First-principles data

Crystal & Space group & System & Theory & Remark & Result \\
\hline
alpha-quartz SiO$_{2}$ & No. 154 & oxygen self-interstitial neighboring tin on the silicon site, charge +2, spin 1, about C1 symmetry, nucleus: O with 2 Si at 1.61 to 1.62 Å, 2.82 Å from the atom with the most spin & r²SCAN on HSE06 geometries & - & quadrupole coupling eQVzz/h of ¹⁷O -5.11 MHz; net spin on the atom (in its Voronoi cell) 0.016 electrons \\
beta-Ga2O3 & C2/m & F on O's site next to a vacancy of Ga, charge 0, spin 1, on the Ga site with 4 O at a mean 1.84 Å and the O site with 3 Ga at a mean 1.91 Å, about C1 symmetry, nucleus: O with 3 Ga at 1.86 to 2.01 Å, 4.91 Å from the atom with the most spin & HSE & the sign means little, as η is near 1 & quadrupole coupling eQVzz/h of ¹⁷O -5.67 MHz; field-gradient asymmetry η 0.93 \\